Compound, Symmetry, System, Functional, Result
Hg2ZnSb2, "P3m1, no. 156", +1% biaxial strain in the (0001) plane, r2SCAN, calculated band gap 0.00 eV
Ge3Sn8C, "P3m1, no. 156", -3% biaxial strain in the (0001) plane, rMS-RPBEl, density of states within about 0.4 eV of the Fermi level 0.189 states/eV per atom